First-principles data

HgMg$_{3}$Ge$_{2}$Se$_{8}$ [C2, monoclinic] by DFT (PBE) → energy relative to the composition-weighted average of Hg$_{2}$GeSe$_{4}$ and Mg$_{2}$GeSe$_{4}$ in their I$\bar{4}$ forms 0.042 meV per atom